Calculated properties

Within RPBE//r2SCAN+rVV10, the reaction N2H4 → NHNH2* + H* (dissociative adsorption) on bare Pd(111) (1.05 nm² cell) (remark: r2SCAN+rVV10 missed its lab check on barriers; its electronic state is in doubt) is found to have an activation barrier from the adsorbed state of 1.01 eV, a transition state energy with respect to the isolated reactants of 0.75 eV and a reverse activation energy of 0.97 eV. Hafnium-site silicon next to hafnium-site titanium (Si_Hf–Ti_Hf) in monoclinic HfO₂ (space group P2₁/c) (lowest-energy configuration for each charge state) was studied in hybrid DFT (HSE06) (remark: the spin is unsure; the supercell may bias an open shell's anisotropy; not checked against measurements), where its CTL (-1/-2) referenced to the valence band edge, cell volume changed hydrostatically by -1.5% equals 4.968 eV, its CTL (-1/-2) referenced to the valence band edge, cell volume changed hydrostatically by +1.5% equals 4.838 eV, its (-1/-2) charge transition level above the VBM at -2% biaxial strain in the (001) plane equals 5.340 eV, its (-1/-2) charge transition level above the VBM at +2% biaxial strain in the (001) plane equals 4.582 eV, its ε(-1/-2) − E_VBM under [100] uniaxial stress at -1% strain equals 5.012 eV and its ε(-1/-2) − E_VBM under [100] uniaxial stress at +1% strain equals 4.767 eV. Within rev-vdW-DF2, the reaction Ir(C2H4)2(Cp)* → Ir(C2H4)(Cp)* + C2H4* on Ir(211) precovered with 7.7 NH per nm² (lateral cell area: 1.82 nm²) (remark: this method missed its lab check on clean surfaces' barriers; the barrier may be too high, as the path starts above the reactants' lowest state; the clean surface was searched harder than the layer; DFT didn't follow the whole path; the clean surface's value is doubtful) is found to have a TS energy shift, covered minus clean surface, gas-referenced of 4.05 eV. The reaction Zr* + 4 CH3OH(g) → Zr vacancy holding 4 H + Zr(OCH3)4(g) at a top Zr atom (originally bonded to 6 O) on clean (-111) facet of m-ZrO₂ (A = 1.33 nm² per surface cell) was studied in HSE06-D3(BJ)//r2SCAN+rVV10 (remark: r2SCAN+rVV10 missed its lab check on which materials etch), where its overall reaction energy per atom removed equals -0.31 eV. Within r2SCAN with HSE06 band edges, tungsten-site platinum (Pt_W) in WO₃ (space group P2₁/c) (atoms exchanged with reservoirs of the pure elements) (remark: not checked against measurements) is found to have a defect formation energy at mid-gap of 9.57 eV and a ground-state defect charge for EF − EV = Eg/2 of -1 e. Within HSE06-D3//r2SCAN+rVV10, pyridine adsorbed on bare Ge(111), with adatoms and rest atoms (2×2) (coverage 0.60 per nm², intact) (remark: the same calculation in r2SCAN+rVV10 missed its lab check) is found to have a binding energy to the surface (negative if bound) of -0.92 eV. Within HSE06 on r2SCAN geometries, bulk GaN (P63mc) in which tin occupies 2.78% of the nitrogen positions (impurity density 1.2×10²¹ cm⁻³) (periodic dopants in the neutral charge state, lattice vectors of the r2SCAN-relaxed undoped host, spin-orbit effects omitted) (remark: not checked against measurements) is found to have a calculated mean energy of the third-lowest minority-spin impurity band in the gap (above the valence band edge) of 2.54 eV, a calculated bottom of the third-lowest minority-spin impurity band in the gap (above the valence band edge) of 2.48 eV, a calculated top of the third-lowest minority-spin impurity band in the gap (above the valence band edge) of 2.71 eV, a filling of the third-lowest minority-spin impurity band in the gap of 25 %, a share on Sn of the third-lowest minority-spin impurity band in the gap of 35 % and a share on Sn's neighbors of the third-lowest minority-spin impurity band in the gap of 24 %. the gas-phase conversion of MoO(NH₂)₂Cl₂ to MoO(NH₂)₃Cl via protonolysis by NH₃ with release of HCl was studied in transition-state theory with Eckart tunneling on PBE0-D3(BJ)//ωB97X-D3(BJ) (remark: the same calculation in ωB97M-V missed its lab check on rates; a lower saddle may exist), where its decadic logarithm of the reaction rate constant in cm³ per molecule per second at 100 °C in the high-pressure limit equals -19.3, its decadic logarithm of the reaction rate constant in cm³ per molecule per second at 200 °C in the high-pressure limit equals -18.2, its decadic logarithm of the reaction rate constant in cm³ per molecule per second at 300 °C in the high-pressure limit equals -17.4 and its decadic logarithm of the reaction rate constant in cm³ per molecule per second at 400 °C in the high-pressure limit equals -16.8.